Computed values

crystal  symmetry  case  theory  remark  result
CsKH2  R3m  -  DFT (LDA)  -  minimum optical phonon frequency ω_min at the Γ point (imaginary modes negative) 65.21 1/cm; mean high-frequency relative permittivity 3.380; static refractive index n(0) averaged over directions 1.838; refractive index difference n_e − n_o 0.037
AuCu4  I4/mmm  -  PET-MAD-S 1.6 (machine-learned potential)  -  minimum optical phonon frequency ω_min at the Γ point (imaginary modes negative) 106.4 1/cm
Ba3P2O2Se6  P-3m1  -  MACE-MPA-0+D3(BJ) (machine-learned potential)  -  minimum optical phonon frequency ω_min at the Γ point (imaginary modes negative) -39.92 1/cm
PMCA Cu2ZnSnS4  -  -3.6% biaxial strain in the (001) plane, other dimensions held  PET-OMAD-S (machine-learned potential)  -  minimum optical phonon frequency ω_min at the Γ point (imaginary modes negative) 47.46 1/cm
orthorhombic Bi2SiO5  Cmc21  +1.2% shear strain between [001] and [010]  DFT (PBEsol)  -  minimum optical phonon frequency ω_min at the Γ point (imaginary modes negative) 59.93 1/cm; mean high-frequency relative permittivity 5.013; static refractive index n(0) averaged over directions 2.239
Ba2HfSe4  I4/mmm  +0.5% biaxial strain in the (001) plane  PET-OMAD-S+D3(BJ) (machine-learned potential)  -  minimum optical phonon frequency ω_min at the Γ point (imaginary modes negative) 32.52 1/cm
MgCd2Zn2Te5  R3m  -  PET-OMat-S (machine-learned potential)  -  minimum optical phonon frequency ω_min at the Γ point (imaginary modes negative) 22.36 1/cm
Li2HgBr4  I-42m  at 0.5 GPa  r2SCAN+D4  -  minimum optical phonon frequency ω_min at the Γ point (imaginary modes negative) 43.61 1/cm; mean high-frequency relative permittivity 3.460; static refractive index n(0) averaged over directions 1.860; refractive index difference n_e − n_o -0.007
BaSrCa2O2S2  P3m1  on the lattice of BaSrCd2O2S2  DFT (PBEsol)  -  minimum optical phonon frequency ω_min at the Γ point (imaginary modes negative) 53.67 1/cm; mean high-frequency relative permittivity 4.181; static refractive index n(0) averaged over directions 2.045; refractive index difference n_e − n_o -0.007
NiSn2  Fm-3m  -  DFT (LDA)  -  minimum optical phonon frequency ω_min at the Γ point (imaginary modes negative) 150.1 1/cm
A15 V3Sn  Pm-3n  -  CHGNet 0.3.0 (machine-learned potential)  -  minimum optical phonon frequency ω_min at the Γ point (imaginary modes negative) 87.04 1/cm
YScAl2N4  C2/m  +2.4% biaxial strain in the (010) plane, other dimensions held  DFT (r2SCAN)  -  minimum optical phonon frequency ω_min at the Γ point (imaginary modes negative) 158.1 1/cm; mean high-frequency relative permittivity 7.181; static refractive index n(0) averaged over directions 2.680
Ba3NiO4  R-3c  -  DFT (PBEsol)  -  minimum optical phonon frequency ω_min at the Γ point (imaginary modes negative) 58.65 1/cm
W4MoC4  I4/m  on the lattice of Ta4MoC4  DFT (r2SCAN)  -  minimum optical phonon frequency ω_min at the Γ point (imaginary modes negative) 15.50 1/cm
Ca2AgGaTe4  I-42m  -  DFT (PBEsol)  -  minimum optical phonon frequency ω_min at the Γ point (imaginary modes negative) 25.68 1/cm
cubic Laves phase LaMg2  -  -  SevenNet-0 (machine-learned potential)  -  minimum optical phonon frequency ω_min at the Γ point (imaginary modes negative) 56.60 1/cm
NbAgCo4  F-43m  on the lattice of NbAgCu4  hybrid DFT (HSE06)  doubtful: the run may have ended in a false, metastable or unconverged electronic or spin state  minimum optical phonon frequency ω_min at the Γ point (imaginary modes negative) -327.9 1/cm
RbMgBi  P4/nmm  -1.5% biaxial strain in the (110) plane  PET-OMat-S (machine-learned potential)  -  minimum optical phonon frequency ω_min at the Γ point (imaginary modes negative) 48.60 1/cm
ZnGeS2  P3m1  -  rev-vdW-DF2  -  minimum optical phonon frequency ω_min at the Γ point (imaginary modes negative) 56.09 1/cm
Zr2S  P63/mmc  -1.5% uniaxial strain along [0001]  DFT (LDA)  -  minimum optical phonon frequency ω_min at the Γ point (imaginary modes negative) 79.08 1/cm
FrBe2BO3F2  R32  -  r2SCAN+D3(BJ)  -  minimum optical phonon frequency ω_min at the Γ point (imaginary modes negative) 64.12 1/cm; mean high-frequency relative permittivity 2.324; static refractive index n(0) averaged over directions 1.524; refractive index difference n_e − n_o -0.056
CO2  R-3c  at 2 GPa  rVV10  -  minimum optical phonon frequency ω_min at the Γ point (imaginary modes negative) 46.17 1/cm
AlGaN2  R3m  -  DFT (r2SCAN)  -  minimum optical phonon frequency ω_min at the Γ point (imaginary modes negative) 117.8 1/cm
rhombohedral Bi  R-3m  +1.6% biaxial strain in the (11-20) plane  hybrid DFT (HSE06)  -  minimum optical phonon frequency ω_min at the Γ point (imaginary modes negative) 91.94 1/cm